- MoSeCl3 [C2/c]: r2SCAN+rVV10 density 3.85 g/cm³, energy above competing phases -6 meV/atom, cohesive energy 3.55 eV/atom
- CaGeB3 [C2/m]: PBE density 3.59 g/cm³, cohesive energy 5.25 eV/atom, states at Fermi level 0.08 per eV per atom
- VReIr [Pnma]: r²SCAN density 16.83 g/cm³, energy above competing phases 134 meV/atom, cohesive energy 6.77 eV/atom, states at Fermi level 0.60 per eV per atom
- shandite-type Pd3Pb2S2: r²SCAN density 9.08 g/cm³, energy above competing phases 9 meV/atom, states at Fermi level 0.26 per eV per atom [experiment: Pd3Pb2S2 (laflammeite, monoclinic): density 9.41 g/cm³ (natural mineral, calculated from X-ray cell)]
- alpha-nickel(II) sulfide: r2SCAN+rVV10 density 5.43 g/cm³, energy above competing phases -26 meV/atom, cohesive energy 4.50 eV/atom [experiment: density 5.5 g/cm³ (NiAs type); NiS (phase not stated): cohesive energy 797 kJ/mol, or 4.13 eV per atom (heats of formation)]
- MoFe3B2 [Fmm2]: r²SCAN density 7.89 g/cm³, energy above competing phases 159 meV/atom, cohesive energy 5.49 eV/atom, states at Fermi level 0.47 per eV per atom
- Zr2Ir6C [Fm-3m], spin-paired calculation: r²SCAN density 17.10 g/cm³, cohesive energy 7.52 eV/atom, states at Fermi level 0.43 per eV per atom
- EuGdLuO4 [Cmc2_1]: r²SCAN density 8.95 g/cm³, energy above competing phases 39 meV/atom, cohesive energy 6.66 eV/atom
- Rb2CaH4 [I4/mmm]: r²SCAN density 2.41 g/cm³, energy above competing phases 4 meV/atom, cohesive energy 2.28 eV/atom
- BiIrF6 [R-3]: r²SCAN density 7.15 g/cm³, energy above competing phases 54 meV/atom
- Ca3ScBN4 [C2/m]: r²SCAN density 3.08 g/cm³, energy above competing phases 43 meV/atom, cohesive energy 5.39 eV/atom
- Fe3Co2Ga [P4mm]: r²SCAN density 8.45 g/cm³, energy above competing phases 30 meV/atom, cohesive energy 4.56 eV/atom, states at Fermi level 0.46 per eV per atom
- MgCl2·2H2O [C2/m]: r2SCAN+D3 density 1.99 g/cm³, energy above competing phases -5 meV/atom
- FeCl2 [P21/c]: r2SCAN+rVV10 density 3.33 g/cm³, cohesive energy 3.67 eV/atom [experiment: FeCl2 (CdCl2 type, R-3m): density 3.16 g/cm³ (artificial material); FeCl2 (R-3m): cohesive energy 234 kcal/mol (298 K)]
- Sr2Fe2O5 [Pmc2_1]: r²SCAN density 5.00 g/cm³, energy above competing phases 8 meV/atom, cohesive energy 5.39 eV/atom
- monocalcium aluminate (CaAl2O4) [P2_1/m]: r²SCAN density 3.48 g/cm³, energy above competing phases 12 meV/atom, cohesive energy 6.26 eV/atom [experiment: CaAl2O4 (P21/c): density 2.981 g/cm³ (298 K)]
- Ti4FeSi3 [I4/mcm]: r²SCAN density 4.75 g/cm³, cohesive energy 5.39 eV/atom, states at Fermi level 0.518 per eV per atom
- Na2MnH2O [P2_1/c]: r²SCAN density 2.73 g/cm³, energy above competing phases 26 meV/atom, cohesive energy 2.97 eV/atom
- Ti3V2Si3 [P6_3/mcm]: PBE density 4.75 g/cm³, energy above competing phases -50 meV/atom, cohesive energy 5.79 eV/atom, states at Fermi level 0.82 per eV per atom
- Ti5Ru7Sn3 [P3m1]: r²SCAN density 9.40 g/cm³, energy above competing phases 58 meV/atom, cohesive energy 5.77 eV/atom, states at Fermi level 0.09 per eV per atom
- KIr4O8 [F-43m]: PBEsol density 8.63 g/cm³, states at Fermi level 1.04 per eV per atom
- Ba9Cr8Si4O30 [R32]: r2SCAN+U density 4.70 g/cm³
- Tl2Hg3Ge2Te8 [C2]: r2SCAN+rVV10 density 7.08 g/cm³, energy above competing phases 33 meV/atom, cohesive energy 2.49 eV/atom
- Li2Be6GeN6 [P-31m]: r²SCAN density 3.53 g/cm³, cohesive energy 4.80 eV/atom